Calculated properties

At the r²SCAN level, RhGeO4 (space group Cmmm) ([010] axis strained uniaxially by +1%) shows a lattice parameter a of 6.318 angstrom, a b-axis lattice constant of 6.388 angstrom, a lattice parameter c of 2.973 angstrom, a calculated density of 6.630 g/cc, an average distance from each atom to its closest neighbor of 1.905 angstrom and a minimum distance from Rh to its nearest neighbors of 1.958 angstrom.
According to GGA-PBEsol, RaS (space group P63/mmc) has an ω_max(Γ) of the simulation cell of 239.9 cm-1.
At the GGA-PBEsol level, cubic CsK2Sb ((001)-plane biaxial strain: -2%) shows a V/N of 38.1 Å³/atom.
According to r²SCAN, SrLaAl2Si2 (space group P-3m1) has a basal-plane resistivity due to electron-phonon scattering at 300 K of 47.82 μΩ-cm, a c-axis ρe-ph at 300 K of 98.41 μΩ-cm, an electron-phonon coupling parameter of 0.542 and a conduction-electron mean free path at 300 K of 4.788 nm.
According to B1WC, SrLuAgSe3 (space group Cmcm) has a calculated band gap of 2.32 eV.
According to HSE06, Rb2TlRhF6 (space group Fm-3m) has a lowest optical phonon frequency at Γ (imaginary shown as negative) of -72.46 cm-1.
According to HSE06, Ca2BiSb2 (space group Immm) has a V/N of 30.4 Å³/atom.
According to PET-MAD-S 1.6 (machine-learned potential), Y2AlInO6 (space group Cm) (-1% biaxial strain in the (100) plane) has a lowest optical phonon frequency at Γ (imaginary shown as negative) of 88.28 cm-1.
According to HSE06, ZrMoGe4 (space group Cmmm) (with the lattice vectors of WMoGe4) has a DOS within ~0.2 eV of EF of 0.282 states/eV per atom.
At the vdW-DF3-opt1 level, Pd2Cd5Ag (space group Cmmm) shows a V/N of 17.8 Å³/atom.
According to r²SCAN, RbNaO (space group F-43m) has a strong-absorption edge at α = 10 × 10⁴ cm⁻¹ of 3.141 eV, a reflectance (589 nm) of 10.88 %, a refractive index at 589 nm of 1.984, an Im(ñ) at 589 nm of 0.002, a refractive index at 193 nm of 1.819 and an Im(ñ) at 193 nm of 1.042.
According to HSE06, Sn5Ge4C3 (space group P3m1) has a calculated band gap of 0.00 eV.
At the GGA-PBEsol level, HgInPSe (space group R3m) shows a formation energy per atom of -0.22 eV atom⁻¹.
According to AM05, Ba2SrZn2 (space group P-3m1) has a formation energy per atom of -0.03 eV atom⁻¹.
According to r²SCAN, YZn2Ge (space group P4/mmm) ((001)-plane biaxial strain: +0.8%) (remark: without LO-TO splitting) has a highest optical phonon frequency at Γ of 216 cm-1.
According to LDA+SOC, CuAu-I-type MnNi has a net magnetic moment μ of 0.00 μB per atom.
At the HISS level, MgSn2O5 (space group Cmcm) shows a calculated band gap of 4.58 eV.
At the MACE-MPA-0 (machine-learned potential) level, La4PdAg3 (space group P4/mmm) shows an elastic tensor component C44 of 15.37 GPa, a Poisson's ratio (Voigt–Reuss–Hill average) of 0.361, a polycrystalline longitudinal elastic wave velocity vl of 3.070 km s⁻¹, an isotropic aggregate VS of 1.430 km s⁻¹ and a Debye temperature (elastic) of 159.2 K.
At the GGA-PBEsol level, Ti3Ga (space group I4/mmm) (remark: doubtful) shows a ħω_p,c of 2.206 eV and an out-of-plane (c-axis) ρλ product of 25.34 10⁻¹⁶ Ω m².
According to GW (G₀W₀@HSE06), Tl2SeSO5 (space group P1) has a calculated minimum direct band gap of 5.684 eV.
At the PBEsol+D3(BJ) level, Na2SrO2 (space group P-3m1) shows a V/N of 14.5 Å³/atom.
According to r²SCAN, MgGeO3 ilmenite has an elastic tensor component C44 of 94.57 GPa, a Poisson's ratio (Voigt–Reuss–Hill average) of 0.258, a polycrystalline longitudinal elastic wave velocity vl of 8.249 km s⁻¹, an isotropic aggregate VS of 4.712 km s⁻¹ and a Debye temperature (elastic) of 731.2 K. Experiment gives it a longitudinal speed of sound of 7.97 km/s (ilmenite structure, polycrystal) and a transverse speed of sound of 4.21 km/s (ilmenite structure, polycrystal).
According to r²SCAN, In4AlGaAs4Sb2 (space group P1) has an average distance from Ga to its 4 nearest neighbors of 2.541 angstrom.
At the HSE06 level, Mo2Si2C (space group P63/mmc) shows a DOS within ~0.2 eV of EF of 0.387 states/eV per atom.